RPBE//rev-vdW-DF2 predicts that the reaction IrCp(CO)2* + O* → Ir(CO)2* + cyclo[CH(O)CHCHCHCH]* on Ir(111) precovered with 5.0 O per nm² (1.61 nm² cell) (remark: an adsorbate's ring lies on the surface, and has nearly left its metal; the barrier may be too low, as DFT didn't follow the whole path; DFT didn't follow the whole path) has an E_act vs. separately adsorbed reactants of 1.09 eV.
RPBE//rev-vdW-DF2 predicts that H2O* + Cl* -> HCl* + OH* on Rh (100) (remark: only an estimate, as no saddle converged; a reactant or product has no intact minimum) has an E_act vs. separately adsorbed reactants of 1.64 eV.